First-principles data

Calculations on a neutral O vacancy in CdFe2O4 [I41/amd] (28-atom cell, from the pure elements) with r2SCAN yield an energy of formation of 3.67 eV.
Calculations on orthorhombic CaPb₂Te₃ [Immm] with vdW-DF3-opt1 yield an electron effective mass of 0.16 m0.
With HSE12s, we obtain for the (100) surface of Cu5Ge [C2/m] (15.3 Å film) (remark: doubtful: it includes the strain energy of another functional's geometry) a surface energy per unit area of 1.24 J m-2.
With HISS, we obtain for orthorhombic Sc₃Cu (010) [Immm] (thickness t = 7.1 Å) (remark: doubtful: it includes the strain energy of another functional's geometry) a surface energy per unit area of 1.21 J m-2.
With HISS, we obtain for an antimony dopant on a copper site (site 2 of 3) in monoclinic Cu₃ZnF₈ [Cm] (1 out of 9) an electronic DOS in a window of about ±0.4 eV centered on the Fermi energy of 0.000 states/eV per atom, a net magnetic moment of the simulation cell (spin only) of 7 μB and a largest atomic spin magnetic moment of 0.876 μB.
With SevenNet-l3i5 (machine-learned potential), we obtain for monoclinic W₂Mo₉ [C2/m] a B0 of 277 GPa.
With LDA, we obtain for orthorhombic Bi₂O₃ (010) [Pbcn] (thickness t = 7.8 Å) a theoretical energy gap of 2.49 eV. Measurements on Bi2O3 (phase not stated) find a band gap of 2.8 eV (n-type).
With HSE06, we obtain for a (001)-oriented film of Y₅GeTe₄ (~9 Å thick, outermost Y replaced by Sc) a theoretical energy gap of 0.00 eV.
Calculations on Sn substituting for Al in SrGa3Al4 [P4/mmm] (1 in 16) with PBEsol (remark: doubtful) yield a substitution energy E_sub of 0.41 eV.
Calculations on orthorhombic Al₂OSe₂ [Imm2] with MACE-MPA-0 (machine-learned potential) yield an average volume per atom of 23.7 Å³ per atom.
With HSE12, we obtain for orthorhombic LiCaSb (001) [Pnma] (thickness t = 8.2 Å) an absorptance of the freestanding film at 589 nm of 5.471 % and an absorptance of the freestanding film at 193 nm of 11.24 %.
Calculations on a phosphorus dopant on a nitrogen site in orthorhombic Ti₃AuN [Cmcm] (1 out of 6) with SevenNet-l3i5 (machine-learned potential) yield a substitution energy E_sub of 2.06 eV.
With r2SCAN, we obtain for tetragonal BeCdSn₂As₄ [I4̄] a lattice parameter a of 5.849 Å and a lattice parameter c of 11.76 Å.
With DD-r2SCANH, we obtain for tetragonal ZrF₄ [I4₁/amd] a theoretical maximum gap around the Fermi energy of 10.92 eV and a theoretical electronic gap between occupied and empty levels of 10.92 eV.
Calculations on neutral molybdenum on the tantalum site in monoclinic Ta₂W₃Mo₂ [C2/m] (28 atoms per supercell) with r2SCAN yield an electronic DOS in a window of about ±0.4 eV centered on the Fermi energy of 0.462 states/eV per atom.
With PBEsol+DMFT, we obtain for a phosphorus dopant on a nitrogen site in hexagonal CrMo₂CN₂ [P6̄m2] (1 out of 8) a maximum dynamically screened moment of a d shell in the paramagnetic state of 2.686 μB and a largest unscreened (instantaneous) d-shell local moment of 3.160 μB.